Simulation summary

MgSbSe$_{3}$ in R$\bar{3}$; rev-vdW-DF2; formation energy -0.48 eV per atom
TiVN in P2$_{1}$/c; SevenNet-l3i5 (machine-learned potential); formation energy -1.16 eV per atom